Computed values

- ferroelectric o-phase (Pca21) Hf0.5Zr0.5O2 (001) layer between two grounded Mo (110) contacts, 8 cation planes thick, ordered alloy, bcc Mo strained to fit the film, abrupt single-domain model, polarization counted from cubic fluorite, with Hf in place of all the outermost cations at its top interface, polarized toward the top interface: PBEsol on r2SCAN+rVV10 geometries (remark: not checked against measurements) normal component of the electric field within the film (negative if directed against the polarisation) -0.2 MV/cm
- short-circuited W(110)/wurtzite Al0.67Sc0.33N(0001)/W(110) capacitor, 8 cation planes thick, ordered alloy with zigzag chains of the rarer cation, bcc W strained to fit the film, abrupt single-domain model, with 1 N added for each outermost cation at its top interface, polarized toward the top interface: TASK on r2SCAN+rVV10 geometries (remark: not checked against measurements) normal component of the electric field within the film (negative if directed against the polarisation) 5.8 MV/cm
- Pca2_1 Hf0.5Zr0.5O2(111) ferroelectric capacitor with Pt(111) electrodes under short-circuit boundary conditions, 6 cation planes thick, ordered alloy, fcc Pt strained to fit the film, abrupt single-domain model, polarization counted from cubic fluorite, with W in place of all the outermost cations and 1 O added for each outermost cation at its top interface, polarized away from the top interface: r2SCAN+rVV10 (remark: not checked against measurements; an electrode reconstructed; sensitive to spin; the film became distorted at an interface) normal component of the electric field within the film (negative if directed against the polarisation) 1.0 MV/cm
- a shorted capacitor of wurtzite Al0.67Sc0.33N (0001) between Pt(111) electrodes, 8 cation planes thick, ordered alloy with zigzag chains of the rarer cation, fcc Pt strained to fit the film, abrupt single-domain model, with Ta in place of the metal of the electrode's first plane at its top interface, polarized toward the top interface: PBEsol on r2SCAN+rVV10 geometries (remark: not checked against measurements; an electrode reconstructed) normal component of the electric field within the film (negative if directed against the polarisation) -0.3 MV/cm
- a shorted capacitor of polar (Pca21) Hf0.5Zr0.5O2 (001) between W(110) electrodes, 8 cation planes thick, ordered alloy, bcc W strained to fit the film, abrupt single-domain model, polarization counted from cubic fluorite, with 1/2 O added and 1/2 H added for each outermost cation at its top interface, polarized away from the top interface: r2SCAN+rVV10 (remark: not checked against measurements) normal component of the electric field within the film (negative if directed against the polarisation) 2.3 MV/cm
- ferroelectric o-phase (Pca21) Hf0.5Zr0.5O2 (111) layer between two grounded Ru (0001) contacts, 6-cation-layer film, cation-ordered, strained hcp Ru electrodes matching the film, abrupt single domain, cubic fluorite taken as zero polarization, W in place of Ru in the top electrode's first plane, the top interface at the head of P: r2SCAN+rVV10 (remark: not checked against measurements; the film became distorted at an interface) normal component of the electric field within the film (negative if directed against the polarisation) -3.4 MV/cm
- short-circuited TiN(111)/Pca2_1-Hf0.5Zr0.5O2(001)/TiN(111) heterostructure with each electrode terminated by its N plane, film of 8 cation layers, ordered alloy, rock-salt TiN strained to the film lattice, abrupt monodomain model, polarization zero in cubic fluorite, O deficit of 1/2 per outermost cation at the top interface, polarization pointing away from the top interface: PBEsol on r2SCAN+rVV10 geometries (remark: not checked against measurements) normal component of the electric field within the film (negative if directed against the polarisation) 10.1 MV/cm
- tetragonal P4mm BaTiO3(001) ferroelectric capacitor with Pt(001) electrodes under short-circuit boundary conditions, 17 cation planes thick, ending in TiO2, fcc Pt strained to fit the film, abrupt single-domain model, with Al in place of all the outermost cations at its top interface, polarized toward the top interface, reached by spontaneous reversal from the opposite polarity: r2SCAN+rVV10 (remark: not checked against measurements; carriers spilled into the film in r2SCAN+rVV10, so barriers and fields reflect a pinned band edge, not the interface) normal component of the electric field within the film (negative if directed against the polarisation) -1.6 MV/cm
- short-circuited Mo(110)/wurtzite Al0.67Sc0.33N(0001)/Mo(110) capacitor, 8 cation planes thick, ordered alloy with zigzag chains of the rarer cation, bcc Mo strained to fit the film, abrupt single-domain model, with Nb in place of the metal of the electrode's first plane at its top interface, polarized toward the top interface: TASK on r2SCAN+rVV10 geometries (remark: not checked against measurements) normal component of the electric field within the film (negative if directed against the polarisation) 1.9 MV/cm
- RhAl(110)/Pca2_1-ZrO2(001)/RhAl(110) heterostructure under short-circuit boundary conditions, 8 cation layers thick, CsCl-type RhAl strained to match the film, abrupt interfaces, single domain, polarization referenced to cubic fluorite: r2SCAN+rVV10 (remark: not checked against measurements) normal component of the electric field within the film (negative if directed against the polarisation) 3.0 MV/cm
- ferroelectric o-phase (Pca21) HfO2 (111) layer between two grounded Ru (0001) contacts, 6 cation planes thick, hcp Ru strained to fit the film, abrupt single-domain model, polarization counted from cubic fluorite, with 1/2 O removed and 1/2 N added for each outermost cation at its top interface, polarized away from the top interface: LDA on r2SCAN+rVV10 geometries (remark: not checked against measurements) normal component of the electric field within the film (negative if directed against the polarisation) 1.8 MV/cm
- short-circuited ZrB2/wz-Ga0.67Sc0.33N/ZrB2 heterostructure (Zr-terminated electrodes, all layers (0001)-oriented), film of 8 cation planes, ordered alloy, rarer cation arranged in zigzag chains, ZrB2 in the AlB2 structure strained in-plane to the film, one polarization domain: PBEsol on r2SCAN+rVV10 geometries (remark: not checked against measurements; an interface reacted; carriers spilled into the film in r2SCAN+rVV10, so barriers and fields reflect a pinned band edge, not the interface) normal component of the electric field within the film (negative if directed against the polarisation) 9.4 MV/cm
- a shorted capacitor of polar (Pca21) ZrO2 (111) between Ru(0001) electrodes, 6 cation planes thick, hcp Ru strained to fit the film, abrupt single-domain model, polarization counted from cubic fluorite, with 1/2 O removed and 1/2 F added for each outermost cation at its top interface, polarized away from the top interface: TASK on r2SCAN+rVV10 geometries (remark: not checked against measurements) normal component of the electric field within the film (negative if directed against the polarisation) 3.3 MV/cm
- short-circuited Pt(111)/wurtzite AlN(0001)/Pt(111) capacitor, 8 cation planes thick, fcc Pt strained to fit the film, abrupt single-domain model, with 1/3 H added for each outermost cation at its top interface, polarized toward the top interface: LDA on r2SCAN+rVV10 geometries (remark: not checked against measurements; an electrode reconstructed) normal component of the electric field within the film (negative if directed against the polarisation) -0.9 MV/cm
- a shorted capacitor of polar (Pca21) Hf0.5Zr0.5O2 (001) between Rh(111) electrodes, 8 cation planes thick, ordered alloy, fcc Rh strained to fit the film, abrupt single-domain model, polarization counted from cubic fluorite: PBEsol on r2SCAN+rVV10 geometries (remark: not checked against measurements; the electrode is strained by up to 5.4%) normal component of the electric field within the film (negative if directed against the polarisation) 3.1 MV/cm
- a shorted capacitor of polar (Pca21) ZrO2 (001) between W-ended WN(0001) electrodes, 8 cation planes thick, NiAs-type WN strained to fit the film, abrupt single-domain model, polarization counted from cubic fluorite: PBEsol on r2SCAN+rVV10 geometries (remark: not checked against measurements; the electrode is strained by up to 6.8%) normal component of the electric field within the film (negative if directed against the polarisation) 1.1 MV/cm
- metal–ferroelectric–metal stack (P4mm KNbO3 (001) film, IrAl (001) electrodes with Ir termination, short-circuited), 16 cation planes thick, ending in NbO2 below and KO above, CsCl-type IrAl strained to fit the film, abrupt single-domain model, polarized toward the top interface, reached by spontaneous reversal from the opposite polarity: PBEsol on r2SCAN+rVV10 geometries (remark: not checked against measurements; the electrode is strained by up to 6.1%; sensitive to the k-mesh; carriers spilled into the film in r2SCAN+rVV10, so barriers and fields reflect a pinned band edge, not the interface) normal component of the electric field within the film (negative if directed against the polarisation) -1.2 MV/cm